Calculated properties

Q: What does LAK give for L21 InPd₂Hf?
A: The density of states within about 0.2 eV of the Fermi energy is 0.557 states/eV per atom and the mean Fermi velocity ⟨vF⟩ is 4.823 10⁵ m/s.

Q: What does HSE06 give for InZrLa₂O (space group P4/mmm)?
A: The density of states within about 0.2 eV of the Fermi energy is 0.855 states/eV per atom.

Q: What does optPBE-vdW give for MoWNbTa (space group I4/mmm) (-1.5% biaxial strain in the (001) plane)?
A: The density of states within about 0.2 eV of the Fermi energy is 0.618 states/eV per atom, the energy difference ΔE with respect to the unstrained lattice is 10.12 meV per atom and the mean in-plane normal stress in the tension-positive convention is -6.137 GPa.

Task: estimate the SOGGA result for C40 VSi2 (space group P6222).
Answer: density of states within about 0.2 eV of the Fermi energy 0.588 states/eV per atom

Task: estimate the PBEsol result for SnInCu₂Ni₂ (space group I4mm).
Answer: density of states within about 0.2 eV of the Fermi energy 0.481 states/eV per atom, G_Hill 38.33 GPa, Hill-averaged Young's modulus 105.0 GPa, C11 157.9 GPa, C12 124.5 GPa and C13 115.0 GPa

Q: What does r2SCAN give for MgSc2Ag (space group Fm-3m)?
A: The density of states within about 0.2 eV of the Fermi energy is 0.839 states/eV per atom, the mean Fermi velocity ⟨vF⟩ is 3.595 10⁵ m/s, the direction-averaged Drude plasma frequency is 4.224 eV and the bulk resistivity × MFP, directional mean is 11.44 10⁻¹⁶ Ω m².

Q: What does r2SCAN give for MgSc2Zr (space group P4/mmm)?
A: The density of states within about 0.2 eV of the Fermi energy is 1.012 states/eV per atom and the mean Fermi velocity ⟨vF⟩ is 2.462 10⁵ m/s.

Task: estimate the LDA (VWN) result for InMg₅ (space group R32).
Answer: density of states within about 0.2 eV of the Fermi energy 0.434 states/eV per atom

Experimentally, unstrained RuO2 (P42/mnm) has a plasma energy of 5.22 eV (Drude term of Drude-Lorentz fit, bulk).
Task: estimate the r2SCAN result for rutile-type ruthenium dioxide (+1.5% uniaxial strain along [100], other dimensions held).
Answer: density of states within about 0.2 eV of the Fermi energy 0.523 states/eV per atom, direction-averaged Drude plasma frequency 3.394 eV, bulk resistivity × MFP, directional mean 13.78 10⁻¹⁶ Ω m², energy difference ΔE with respect to the unstrained lattice 2.385 meV per atom and uniaxial stress (+ tensile, − compressive) 4.833 GPa

Q: What does MS-PBEl give for Mn₂CaSi₂N (space group I4/mmm) (remark: not the ground state)?
A: The density of states within about 0.2 eV of the Fermi energy is 0.608 states/eV per atom, the spin polarization near EF is -31.72 % and the max. atomic spin moment ms is 2.413 μ_B.

Q: What does LDA give for Cu2In (space group C2/c) (+2.4% biaxial strain in the (010) plane, other dimensions held)?
A: The density of states within about 0.2 eV of the Fermi energy is 0.287 states/eV per atom.

Task: estimate the r2SCAN result for hcp Sn (space group P63/mmc).
Answer: density of states within about 0.2 eV of the Fermi energy 0.476 states/eV per atom, direction-averaged Drude plasma frequency 10.39 eV, unscreened plasma energy in the basal plane 10.32 eV, c-axis Drude plasma frequency 10.53 eV, bulk resistivity × MFP, directional mean 6.922 10⁻¹⁶ Ω m² and in-plane ρλ product 7.078 10⁻¹⁶ Ω m²

Q: What does LAK give for Ag2CuAl (space group Pmmm) (remark: doubtful: it relaxed to a cell whose proportions differ from the given one's by over 8%)?
A: The density of states within about 0.2 eV of the Fermi energy is 0.260 states/eV per atom and the mean Fermi velocity ⟨vF⟩ is 11.31 10⁵ m/s.

Q: What does HSEsol+SOC give for Sr2MgAlIn2 (space group Cm) (+1.5% uniaxial strain along [010])?
A: The density of states within about 0.2 eV of the Fermi energy is 0.344 states/eV per atom, the energy difference ΔE with respect to the unstrained lattice is 1.485 meV per atom and the uniaxial stress (+ tensile, − compressive) is 0.947 GPa.

Task: estimate the LDA result for TiCoGe (space group P-62m) (-2.4% uniaxial strain along [11-20]).
Answer: density of states within about 0.2 eV of the Fermi energy 0.844 states/eV per atom and max. atomic spin moment ms 0.002 μ_B

Task: estimate the r2SCAN+SOC result for GaSiSb (space group P-3m1).
Answer: density of states within about 0.2 eV of the Fermi energy 0.032 states/eV per atom

Task: estimate the HSE06 result for Nb₃Hf₄ (space group I4/mmm).
Answer: density of states within about 0.2 eV of the Fermi energy 1.209 states/eV per atom

Q: What does PBEsol give for GaCuRhIr (space group F-43m)?
A: The density of states within about 0.2 eV of the Fermi energy is 0.991 states/eV per atom, the mean Fermi velocity ⟨vF⟩ is 3.567 10⁵ m/s, the G_Hill is 90.64 GPa, the Hill-averaged Young's modulus is 241.5 GPa, the C11 is 306.7 GPa and the C12 is 206.4 GPa.

Task: estimate the HISS+SOC result for Al₄NiLaGe₂ (space group R-3m) (+2% biaxial strain in the (0001) plane, other dimensions held).
Answer: density of states within about 0.2 eV of the Fermi energy 0.168 states/eV per atom, energy difference ΔE with respect to the unstrained lattice 10.81 meV per atom and mean in-plane normal stress in the tension-positive convention 4.291 GPa

Task: estimate the LDA result for HgLiNaF₆ (space group P312).
Answer: density of states within about 0.2 eV of the Fermi energy 0.993 states/eV per atom

Q: What does TPSS give for PbSi3CGe3 (space group Amm2) (+2.25% biaxial strain in the (010) plane, other dimensions held)?
A: The density of states within about 0.2 eV of the Fermi energy is 0.265 states/eV per atom.

Q: What does r2SCAN give for Hf2ZrSe2Te4 (space group P3m1) (+1.6% uniaxial strain along [11-20])?
A: The density of states within about 0.2 eV of the Fermi energy is 0.139 states/eV per atom.

Task: estimate the WC result for Ta₄SiC₂Sb (space group P-6m2).
Answer: density of states within about 0.2 eV of the Fermi energy 0.444 states/eV per atom

Q: What does r2SCAN+SOC give for Mg6Al2N (space group Fm-3m) (on the lattice of Mg6In2N)?
A: The density of states within about 0.2 eV of the Fermi energy is 0.430 states/eV per atom.

Task: estimate the PBEsol result for PtZr₆Sb₂ (space group P-62m).
Answer: density of states within about 0.2 eV of the Fermi energy 0.687 states/eV per atom

Task: estimate the MS-B86bl result for LaB2C2 (space group P4/mbm).
Answer: density of states within about 0.2 eV of the Fermi energy 0.198 states/eV per atom

Task: estimate the TPSS result for Ge5Sn3 (space group R3m).
Answer: density of states within about 0.2 eV of the Fermi energy 0.068 states/eV per atom

Task: estimate the PBEsol result for CuAu₃ (space group Pm-3m) (+2% biaxial strain in the (110) plane, other dimensions held) (remark: doubtful: the k-mesh, or the interpolation on it, may be too coarse).
Answer: density of states within about 0.2 eV of the Fermi energy 0.330 states/eV per atom and mean Fermi velocity ⟨vF⟩ 8.334 10⁵ m/s

Q: What does r2SCAN+SOC give for PdNiVTi₅ (space group Pmm2) (+1.5% biaxial strain in the (100) plane)?
A: The density of states within about 0.2 eV of the Fermi energy is 1.046 states/eV per atom, the energy difference ΔE with respect to the unstrained lattice is 5.489 meV per atom and the mean in-plane normal stress in the tension-positive convention is 3.750 GPa.

Task: estimate the r2SCAN result for PbSn₄Si₃ (space group R3m).
Answer: density of states within about 0.2 eV of the Fermi energy 0.105 states/eV per atom

Task: estimate the r2SCAN result for NbCr2C2 (space group R-3m).
Answer: density of states within about 0.2 eV of the Fermi energy 0.903 states/eV per atom

Q: What does SCAN give for PbSi₃ (space group P-4m2)?
A: The density of states within about 0.2 eV of the Fermi energy is 0.042 states/eV per atom.